Y$_{2}$Ge$_{2}$S$_{5}$, 2D sheet
functional: vdW-DF
VBM depth below vacuum: 6.8 eV

La$_{2}$YAl$_{3}$O$_{9}$ (Cmmm)
functional: PBE
m$_{e}$*: 0.53 m_e